DFT results

crystal, symmetry, case, method, mean atomic volume [Å3/atom]
RuMoN2, "R-3m, No. 166", at 2 GPa, DFT-r2SCAN, 9.8
CsGaO2, "Fd-3m, No. 227", at 15 GPa, DFT-PBEsol, 16.3
ordered AlAs0.5P0.5, "P-4m2, No. 115", -, DFT-PBE, 22.1
Ti2HfCN2, "P3m1, No. 156", uniaxially strained by +3% along [0001], DFT-PBE, 10.7